ZnMnF₆ (R-3, no. 148) by r2SCAN+U -> D_calc 4.16 g/cm3, decomposition energy ΔE_d (compound minus competing phases) -81 meV atom⁻¹
NiBe₃ (Fm-3m, no. 225) by r2SCAN -> D_calc 4.26 g/cm3, decomposition energy ΔE_d (compound minus competing phases) 36 meV atom⁻¹, E_coh 4.28 eV/atom, DOS at the Fermi level 0.29 per eV per atom